Computed values

WMoZr₂O₁₀ [No. 8]; r²SCAN (remark: doubtful: the cell and its end members may not have kept one structure); enthalpy of mixing ΔH_mix from the Pm end members ZrMoO₅ and ZrWO₅: 1.245 meV per atom